Computed values

With PET-MAD-S 1.6 (machine-learned potential), we obtain for hexagonal MgHf2B6 in No. 191 (remark: without LO-TO splitting) a top zone-centre optical mode of 679 cm^-1. With MACE-MPA-0 (machine-learned potential), we obtain for SnGeSe3 in R-3 a cell volume per atom of 26 Å³/atom. With r2SCAN meta-GGA, we obtain for CaZrCo2 in P4/mmm (remark: doubtful) an electronic density of states near the Fermi level (within about 0.2 eV) of 0.619 states/eV per atom and a ⟨vF⟩ of 3.931 10⁵ m/s. Calculations on BaHN in Pnma with vdW-DF-cx yield a cell volume per atom of 17 Å³/atom.